HSE06 (relaxed in HSE06) run on one N atom replacing one O atom in amorphous In-Ga-Zn oxide (In:Ga:Zn atomic ratio 1:3:2), at an O site originally bonded to Ga at 1.85 Å, Ga at 1.87 Å, Ga at 1.89 Å, Fermi level at the conduction band minimum, against ½N2 and ½O2 (remark: a learned potential made the glass; not checked against measurements, and a related check on crystals missed; one site in one model) finished: formation energy (charge +1) = 5.82 eV, formation energy (charge 0) = 4.44 eV, formation energy (charge -1) = 3.01 eV
r²SCAN with a full core hole run on amorphous In2O3, O atom (neighbours In at 2.05 Å (which has 4 O), In at 2.12 Å (6 O), In at 2.20 Å (5 O); 2.12 Å from the defect) at an O vacancy (charge +2; the missing O was bonded to 4 In; nearest metals In at 2.2 Å, In at 2.5 Å, In at 2.9 Å, In at 3.0 Å and In at 3.6 Å), 1 eV broadening, energy scale calibrated to ZnO's measured peak (remark: not checked against measurements; a learned potential made the glass) finished: peak cross-section of the O K-edge absorption (1st of 3 peaks) = 1.09 Mb, peak cross-section of the O K-edge absorption (2nd of 3 peaks) = 0.69 Mb, peak cross-section of the O K-edge absorption (3rd of 3 peaks) = 0.43 Mb
HISS run on α-quartz SiO2, point defect Si_i, net spin 0 μB at charge +4 and 1 μB at charge +3, in a metastable form at charge +4 (remark: one charge is never the lowest (negative U); an unsure charge correction; this method missed its lab check) finished: transition level above valence band (+4/+3) = 2.19 eV, transition level below conduction band (+4/+3) = 6.78 eV
r²SCAN+rVV10 run on sphalerite-type AlN with Mg and Zr occupying 16.7% and 16.7% of the cation sublattice, respectively, stress-free, one quasi-random Al32Mg8Zr8N48 cell finished: effective coordination number of Al = 3.9, mean bond length of Al = 1.905 Å, effective coordination number of Zr = 4.0, mean bond length of Zr = 2.058 Å, effective coordination number of Mg = 4.0, mean bond length of Mg = 2.070 Å
optB88-vdW//rev-vdW-DF2 run on I loss from MoI2* to give MoI* and I* on the Si-terminated (10-11) facet of hexagonal-phase MoSi2 (remark: the same calculation in rev-vdW-DF2 missed its lab check; the surface itself rearranges) finished: activation barrier from the adsorbed reactant = 0.25 eV
PBEsol ΔSCF on r²SCAN geometries run on bixbyite Y2O3, point defect F_O, charge -1, atom: Y with 5 O at 2.25 to 2.35 Å and 1 F at 2.32 Å, 2.2 Å from the defect (remark: such values missed their lab check, which had only other elements) finished: core-level Y 3d binding-energy shift (relative to the same site in the perfect crystal) = -0.42 eV, core-level Y 3d binding-energy shift (relative to the mean over Y's sites in the perfect crystal) = -0.45 eV
HSE06 on r²SCAN+rVV10 geometries run on Al0.75Sc0.25N with 16.7% cation-site La doping in the layered-hexagonal (h-BN-type) phase, layers held planar, clamped to the wurtzite phase's (0001) plane at -2% biaxial strain, one quasi-random Al28Sc12La8N48 cell (remark: this method missed its lab check) finished: computed band gap (counting any defect levels) = 2.8 eV
RPBE run on Rh self-diffusion along the Σ5 (001) twist grain boundary in fcc Rh (remark: the same calculation in r2SCAN missed its lab check; may depend on the cell's width) finished: formation energy of the Rh self-interstitial = 1.50 eV
r²SCAN run on β-Ga2O3 (C2/m) containing Cl_O defects at 9.5×10²⁰ cm⁻³ (1.67% of all O sites), periodic array of neutral dopants, site beside 3 Ga (1 of them tetrahedral), at the undoped r2SCAN lattice, no spin-orbit coupling (remark: not checked against measurements) finished: Fermi level above the conduction band edge (undoped host with as many electrons in rigid bands) = 1.043 eV, density of states at the Fermi level (undoped host with as many electrons in rigid bands) = 1.7e+21 per eV per cm³
r²SCAN-D4//ωB97X-D3(BJ) run on the gas-phase ion-pair formation e⁻ + TaHCl2 → TaCl2⁺ + H⁻ + e⁻ (remark: not checked against measurements) finished: thermochemical threshold energy at 0 K = 10.06 eV
ωB97X-D3(BJ) run on gaseous CH⁺, singlet, cation of: methylidyne finished: C-H distance = 1.137 Å
ωB97X-D3(BJ) run on the product complex of the gas-phase silylation Ru(dmpd)2 + SiH4 → Ru(SiH3)(dmpd) + Hdmpd, singlet; Hdmpd: 2,4-dimethyl-1,3-pentadiene, dmpd: 2,4-dimethylpentadienyl finished: entropy at 298 K and 1 bar relative to the separated reactants = -150.3 J/(mol K), C-Si distance (shorter additional bond between the two reactants) = 2.84 Å, C-Si Mayer bond order (shorter additional bond between the two reactants) = 0.12, C-Si distance (longer additional bond between the two reactants) = 2.90 Å, C-Si Mayer bond order (longer additional bond between the two reactants) = 0.13, total Hirshfeld charge on the first reactant's atoms = 0.15 e
scalar-relativistic r²SCAN run on selenium–rhodium neutral-atom pair in isolation, lowest electronic state found, spin-unrestricted finished: net number of unpaired spins (0.35 Å apart) = 1, net number of unpaired spins (0.4 Å apart) = 1, net number of unpaired spins (0.45 Å apart) = 1, net number of unpaired spins (0.5 Å apart) = 1, net number of unpaired spins (0.6 Å apart) = 1, net number of unpaired spins (0.7 Å apart) = 1
LAK on r²SCAN geometries run on InGaZnO4 (amorphous, quench rate = 3 K/ps), Ga atom (neighbours O at 1.81, 1.88, 1.90 and 1.90 Å; nearest metal Ga at 3.08 Å; 2.2 Å from the defect) at interstitial H (charge 0; as H on metal; nearest metals Zn at 1.7 Å, Ga at 2.2 Å, Ga at 2.7 Å, In at 2.9 Å and Zn at 3.2 Å) (remark: a learned potential made the glass; this form is never the stable one in HSE06) finished: net s spin on the atom (in its PAW sphere) = -0.004 electrons, net p spin on the atom (in its PAW sphere) = -0.006 electrons, net d spin on the atom (in its PAW sphere) = 0.002 electrons
HSE06 + Boltzmann transport with a constant relaxation time run on Ir2SrB2 (#70), r2SCAN structure, axes a < b < c (remark: the same calculation in r2SCAN missed its lab check on Hall coefficients for a constant mean free path; the mean Hall coefficient's sign depends on the scattering that is assumed; so anisotropic that a polycrystal's value can lie far from the mean) finished: ordinary weak-field Hall coefficient at 295 K (negative if electron-like) (field along a) = 16.5 ×10⁻¹⁰ m³/C, ordinary weak-field Hall coefficient at 295 K (negative if electron-like) (field along b) = 1.89 ×10⁻¹⁰ m³/C, ordinary weak-field Hall coefficient at 295 K (negative if electron-like) (field along c) = -19.6 ×10⁻¹⁰ m³/C, ordinary weak-field Hall coefficient at 295 K (negative if electron-like) (averaged over directions) = -0.417 ×10⁻¹⁰ m³/C
GGA-PBEsol run on Al0.75Sc0.25N (wurtzite), Gd content 2.08% of cation sites, stress-free, one quasi-random Al35Sc12GdN48 cell (remark: not checked against measurements) finished: lattice constant a = 3.239 Å, lattice constant c = 5.011 Å